Simulation summary

The etch step (*O)Si(OH)3 + H2O(g) → *OH + Si(OH)4(g) (H2O breaking the last Si-O back bond; once the site has reacted with 2 H2O) on α-quartz SiO2(10-10) with 7.6 vicinal silanols per nm² (1.31 nm² cell) was studied in r²SCAN+rVV10 (remark: this method missed its lab check on barriers), where its forward barrier from the adsorbed state equals 1.44 eV, its ΔE_TS vs. isolated reactants equals 0.63 eV, its E(TS) − E(adsorbed products) equals 0.91 eV and its largest forward energy span between any two states of the reaction profile, including desorption equals 1.60 eV.